Q: What does LAK give for tetragonal Sr2PbZr3O9 [P4/mmm, No. 123] (at 4 GPa)?
A: The hole effective mass (harmonic mean over directions) is 1.658 m₀.

Q: What does r2SCAN give for rhombohedral Li2SbNbO6 [R-3, No. 148] (-2% uniaxial strain along [11-20])?
A: The hole effective mass (harmonic mean over directions) is 2.146 m₀.

Q: What does PBE+D3 give for monoclinic Cd3HgS3Se [Pm, No. 6] (+1.5% uniaxial strain along [001])?
A: The hole effective mass (harmonic mean over directions) is 0.213 m₀, the E(ε) − E(0) is 0.736 meV per atom and the uniaxial stress σ (positive in tension) is 0.602 GPa.

Task: estimate the PBE result for rhombohedral CePbAl2O6 [R32, No. 155].
Answer: hole effective mass (harmonic mean over directions) 1.687 m₀

Task: estimate the revPBE result for orthorhombic ordered Sn0.75Ge0.25O2 [Cmmm, No. 65].
Answer: hole effective mass (harmonic mean over directions) 1.536 m₀

Q: What does PBEsol give for 6H-SiC [P63mc] (+2.4% biaxial strain in the (11-20) plane, other dimensions held)?
A: The hole effective mass (harmonic mean over directions) is 0.632 m₀, the E(ε) − E(0) is 20.54 meV per atom and the half-trace of the in-plane stress tensor (compression negative) is 12.66 GPa.
In experiments on unstrained SiC (6H, P63mc), the hole mass is 1 m_e.

Task: estimate the PBE+D3(BJ) result for 3R-MoSSe [R3m, No. 160] (-2% biaxial strain in the (0001) plane).
Answer: hole effective mass (harmonic mean over directions) 0.924 m₀, E(ε) − E(0) 12.23 meV per atom and half-trace of the in-plane stress tensor (compression negative) -5.327 GPa

Q: What does PBE give for monoclinic BeCd2HgTe4 [Pm, No. 6] (+0.75% biaxial strain in the (010) plane)?
A: The hole effective mass (harmonic mean over directions) is 0.137 m₀, the E(ε) − E(0) is 0.735 meV per atom and the half-trace of the in-plane stress tensor (compression negative) is 0.543 GPa.

Task: estimate the TPSS result for cubic SrSnO3 (+2% uniaxial strain along [111], other dimensions held) (remark: doubtful).
Answer: hole effective mass (harmonic mean over directions) 1.016 m₀

Task: estimate the PBE result for tetragonal Ti3Pt3Ge2Si [I-4m2, No. 119].
Answer: hole effective mass (harmonic mean over directions) 0.682 m₀

Task: estimate the PBEsol result for Mg3ZnF8 [Pmmm] (remark: doubtful).
Answer: hole effective mass (harmonic mean over directions) 2.198 m₀

Q: What does PBE give for PtBrCl [Cc] (remark: doubtful)?
A: The hole effective mass (harmonic mean over directions) is 1.742 m₀.

Q: What does GLLB-SC give for Sn3Ge3N8 [C2] (remark: doubtful)?
A: The hole effective mass (harmonic mean over directions) is 1.860 m₀.

Task: estimate the AM05 result for YAlO3 [Imma] (+1.5% uniaxial strain along [001], other dimensions held).
Answer: hole effective mass (harmonic mean over directions) 0.967 m₀

Task: estimate the PBE result for rhombohedral YSc2In2N5 [R3m, No. 160] (+1.5% uniaxial strain along [11-20], other dimensions held).
Answer: hole effective mass (harmonic mean over directions) 0.421 m₀

Q: What does PBEsol give for a 2D sheet of SnBiSbTe4 (+3% uniaxial strain in its plane, at right angles to a shortest lattice vector)?
A: The hole effective mass (harmonic mean over directions) is 0.384 m₀.

Task: estimate the PBE result for orthorhombic Pb2OBr2 [Cmmm, No. 65].
Answer: hole effective mass (harmonic mean over directions) 0.616 m₀

Q: What does r2SCAN give for BiCuSeO [P4/nmm] (-1% biaxial strain in the (110) plane) (remark: doubtful)?
A: The hole effective mass (harmonic mean over directions) is 0.483 m₀.
Measurements on BiCuSeO (P4/nmm) find a hole mass of 0.8 m_e (polycrystal, 298 K, density-of-states, undoped, single parabolic band analysis with acoustic phonon scattering, Seebeck and carrier concentration).

Task: estimate the PBE result for monoclinic BaSrAs4O12 [P2/m, No. 10].
Answer: hole effective mass (harmonic mean over directions) 3.040 m₀

Q: What does LDA give for NaOH [Pbcm] (-0.75% biaxial strain in the (010) plane) (remark: doubtful: it relaxed to a cell whose proportions differ from the given one's by over 8%)?
A: The hole effective mass (harmonic mean over directions) is 1.331 m₀ and the half-trace of the in-plane stress tensor (compression negative) is -0.714 GPa.

Q: What does TPSS give for orthorhombic Ba3SnTi2O9 [Amm2, No. 38] (remark: doubtful)?
A: The hole effective mass (harmonic mean over directions) is 1.179 m₀.

Q: What does r²SCAN+D3(BJ) give for HfZr3O8 [P-42m] (-3% biaxial strain in the (110) plane) (remark: doubtful)?
A: The hole effective mass (harmonic mean over directions) is 1.452 m₀.

Q: What does PBE give for rhombohedral NaLiSb2F12 [R-3m, No. 166] (+0.8% biaxial strain in the (10-10) plane) (remark: doubtful)?
A: The hole effective mass (harmonic mean over directions) is 4.591 m₀.

Task: estimate the RPBE result for cubic SrMgTi2O6 [Fm-3m, No. 225] (remark: doubtful).
Answer: hole effective mass (harmonic mean over directions) 1.346 m₀

Q: What does PBEsol give for Ge3ZrSn2O9 [P-3m1]?
A: The hole effective mass (harmonic mean over directions) is 1.762 m₀.

Q: What does PBE give for Cs2HfWCl6 [P-3m1]?
A: The hole effective mass (harmonic mean over directions) is 1.227 m₀.

Q: What does mBJ give for chalcopyrite ZnSiAs2 [I-42d] (-3% biaxial strain in the (100) plane)?
A: The hole effective mass (harmonic mean over directions) is 0.239 m₀.

Q: What does PBEsol give for Na2Li2OTe [R3m] (remark: doubtful)?
A: The hole effective mass (harmonic mean over directions) is 0.483 m₀.

Task: estimate the PBE+rVV10L result for monoclinic Y6ScInN8 [P2/m, No. 10] (+1% biaxial strain in the (001) plane, other dimensions held).
Answer: hole effective mass (harmonic mean over directions) 0.425 m₀

Q: What does LDA give for orthorhombic Cu2AlGaO4 [Imm2, No. 44] (remark: doubtful)?
A: The hole effective mass (harmonic mean over directions) is 2.218 m₀.

Q: What does PBE give for monoclinic YGa2Al3N6 [Cm, No. 8] (remark: doubtful)?
A: The hole effective mass (harmonic mean over directions) is 2.277 m₀.

Q: What does LDA give for rhombohedral ScIn2GaO6 [R3, No. 146] (remark: doubtful)?
A: The hole effective mass (harmonic mean over directions) is 1.978 m₀.